{"formula": "gas-phase dissociative electron attachment e⁻ + Te(SiMe3)Cl → TeCl⁻ + SiMe3", "xc": "PBE0-D3(BJ)//ωB97X-D3(BJ)", "remark": "not checked against measurements", "thermodynamic threshold energy at 0 K [eV]": 0.57}